First-principles data

silica (space group P41212, no. 92), α-cristobalite structure, in shear on (011) along [100], other stresses relaxed / DFT-r2SCAN / τ_true at shear strain γ = 42% 14.9 GPa / τ_true at shear strain γ = 45.5% 16.5 GPa / τ_true at shear strain γ = 47.2% 17.0 GPa
H interstitial in amorphous In-Zn-O (In:Zn = 1:5), 150-atom sample no. 1 / r2SCAN + transition-state theory (remark: a learned potential made the glass; the activation energy is too high, to judge by measurements) / log10 of the diffusion pre-exponential factor D0 in cm²/s, charge state +1, 100 to 400 °C -0.9
rutile tin dioxide (space group P42/mnm, no. 136), C on the O site, charge +3, spin 1/2, about C1 symmetry, nucleus: Sn with 5 O at 2.00 to 2.04 Å, 2.81 Å from the atom with the most spin / DD-PBE0 on HSE06 geometries (remark: this charge is never the stable one; a lower, rearranged state exists) / spin density integrated over the atom's Voronoi cell 0.045 electrons
Aurivillius-phase SrBi2Ta2O9 (space group Cmc21), Mn on Sr's site / DFT-HSE06 (remark: the carriers may be the host's own; a charge may not be stable; this method missed its lab check) / upper limit of the stable charge-state range 5 e
(Ca, O)-codoped zb-AlN (Ca on 2.08% of cation sites, O on 2.08% of anion sites), stress-free, one quasi-random Al47CaN47O cell / r2SCAN+rVV10 (remark: not checked against measurements) / energy difference from the wurtzite phase, E − E_wurtzite 53.7 meV per formula unit
(V_O + S) near the interface of amorphous SiO2 with overlying orthorhombic Hf0.5Zr0.5O2(100), 0.3 Å into the orthorhombic Hf0.5Zr0.5O2 from interface 1 / DFT-HSE06 (remark: one site in one model) / net spin magnetic moment in charge state +1 1 Bohr magnetons / nearest-neighbour distance of the S atom (S–Hf), q = +1 2.493 Å / q_IAO(S), charge state +1 -0.23 e / Hirshfeld spin population of the most spin-polarized atom, S, charge state +1 0.65 Bohr magnetons
amorphous In-Ga-Zn oxide (In:Ga:Zn = 1:1:4), Zn atom (neighbours O at 1.95, 1.97 and 1.97 Å; nearest metal Zn at 2.72 Å; 2.11 Å from the defect) at an O vacancy (charge +1; the missing O was bonded to 4 Zn; nearest metals Zn at 1.8 Å, Zn at 2.1 Å, Zn at 3.1 Å, Zn at 3.2 Å and In at 3.4 Å) / HSE06 on r2SCAN geometries (remark: not checked against measurements; a learned potential made the glass; it may ionize in a larger cell; the isotropic part lacks core polarization; this form is never the stable one in HSE06) / ⁶⁷Zn Fermi contact coupling constant 266 MHz / zinc-67 principal hyperfine parameter A of smallest magnitude 256 MHz / principal ⁶⁷Zn hyperfine coupling constant of intermediate magnitude 257 MHz / ⁶⁷Zn hyperfine tensor eigenvalue of greatest magnitude 285 MHz
single Mg adatom at an A step (with a square microfacet) of Ir(111) / transition-state theory on r2SCAN+rVV10 (remark: this method missed its lab check on barriers) / hopping rate per path for step descent at 25 °C 1.9e+09 s⁻¹ / hopping rate per path for step descent at 100 °C 8.3e+09 s⁻¹ / hopping rate per path for step descent at 250 °C 4.4e+10 s⁻¹ / hopping rate per path for step descent at 400 °C 1.1e+11 s⁻¹
amorphous GeS2, reaction Ge-S + HBr → Ge-Br + H-S of one molecule with one Ge-S bond, at one 2.21 Å bond picked as typical, with the attacked Ge bonded to 4 S, and the leaving S to 2 Ge at an angle of 98° to the bond, in the product / r2SCAN+rVV10 (remark: a learned potential made the glass; other bonds change too) / QTAIM charge of the attacked Ge center 1.36 e / atoms-in-molecules (AIM) net charge of the leaving sulfur -0.39 e / AIM charge on the bromine atom from the reactant molecule -0.41 e / partial charge (Bader) on the transferred H 0.04 e
amorphous mixed oxide of indium, gallium and zinc in the atomic proportions 2:1:3, Ga atom (bonded to 4 O at 1.83 to 1.87 Å) (the lower in coupling of 2 such), defect-free, quenched sample 4 / HSE06 on r2SCAN geometries (remark: such values missed their lab check; a learned potential made the glass) / ⁷¹Ga QCC (C_Q) 5.4 MHz
Ti diffusion along the Σ7 (21-30)[0001] symmetric tilt grain boundary in hcp Ru / RPBE (remark: the same calculation in r2SCAN missed its lab check) / migration energy of the Ti–vacancy pair on Ru sites along [0001] 1.74 eV / migration energy of the Ti–vacancy pair on Ru sites along [4-510] 2.35 eV
non-crystalline InGaZnO4 formed by cooling at 3 kelvin per picosecond, In atom (bonded to 7 O; 3.97 Å from the defect) at an O vacancy holding one H (charge +1; as H on metal; the missing O was bonded to 2 In and 2 Zn; nearest metals Zn at 1.9 Å, In at 2.0 Å, Zn at 2.3 Å, In at 2.4 Å and Ga at 3.4 Å) / DFT-r2SCAN (remark: not checked against measurements; a learned potential made the glass; without the cell's charged background, about 0.2 eV higher per unit of positive charge; with the core hole its sign may differ) / In 1s BE shift (initial state only) vs. mean In BE of the defect-free film 0.55 eV / initial-state ΔBE(In 1s) vs. the same atom without the defect 0.07 eV
bare W(110) surface, C atom (bonded to H and 2 C, and to 3 W of the surface) of intact adsorbed ZrCp(NMe2)3, coverage 0.88 per nm² / RPBE ΔSCF on r2SCAN+rVV10 geometries (remark: its lab check passed, but had no case like this; partly dissociated, with a bond stretched by over 18%) / C 1s core-level binding energy (CLBE, Fermi-level reference, aligned to one measured peak) 284.71 eV
H adatom on Mo(321) precovered with 12.6 NH per nm², 1.11 nm² cell / RPBE//rev-vdW-DF2 (remark: the same calculation in rev-vdW-DF2 missed its lab check on clean surfaces) / formation energy w.r.t. H2 gas -0.54 eV / weakening of adsorption relative to the clean surface (positive if weaker) 0.15 eV
cubic Y2O3 (space group Ia-3), Cl migration by the interstitial mechanism, path: the lowest for long-range travel, charge +1 / DFT-r2SCAN (remark: a rival form or path lies close; not checked against measurements) / lowest principal value of the migration dipole tensor, P_saddle − ⟨P_ground⟩ with the ground state averaged over its orientations (positive when it dilates the lattice) -6.2 eV / middle principal value of the elastic dipole difference between the transition state and the orientational average of the ground state, positive for expansion -2.1 eV / ΔP_max, largest principal elastic dipole of the transition state after subtracting the orientation-averaged ground-state dipole (positive for dilatation of the crystal) 3.4 eV
Ti2AlN (space group P63/mmc, no. 194), Au diffusion by exchange with a vacancy, on Al's site, paired with a vacancy of Al / PBEsol on r2SCAN geometries (remark: not checked against measurements; activation energies built on it missed their lab check) / activation energy for migration within the (001) plane 0.80 eV / highest transition-state energy among the impurity hops, referenced to the ground-state impurity–vacancy complex 0.67 eV